GGA-PBEsol gives ordered Ga0.25Al0.75As [No. 38] ((100) biaxial strain, ε∥ = +2.4%, ε⊥ = 0) (remark: without LO-TO splitting) a top optical phonon of 359 cm⁻¹.
GGA-PBEsol predicts that Ba4GeBr4 [No. 215] (remark: without LO-TO splitting) has a top optical phonon of 129 cm⁻¹.